Computed values

Calculations on CNH₂* → CNH* + H* on Ru(10-15) with optB88-vdW//rev-vdW-DF2 (remark: the same calculation in rev-vdW-DF2 missed its lab check) yield an activation barrier from the adsorbed reactant of 0.83 eV.